First-principles data

When ordered MoS1.25Se0.75 (space group Pm, #6) is calculated with GLLB-SC, the calculated E_g^dir is 1.579 eV. When TlGaS2 (space group P-6m2) is calculated with PBE+D3(BJ), the formation energy per atom is -0.40 eV per atom.